When C on B's site next to C on B's site in h-BN (P63/mmc) (at the measured lattice, charge +1, spin 1/2, about C2v symmetry, nucleus: B with 3 N at 1.43 to 1.47 Å, 2.51 Å from the atom with the most spin, mean of 2 alike) is calculated with PBEsol on HSE06 geometries, the a_iso(¹¹B) is -0.59 MHz, the ¹¹B anisotropic hyperfine constant b (A∥ = a + 2b) is -1.02 MHz, the boron-11 quadrupole coupling constant (QCC) is 3.21 MHz and the spin-up minus spin-down electron count in the atom's Voronoi cell is 0.022 electrons.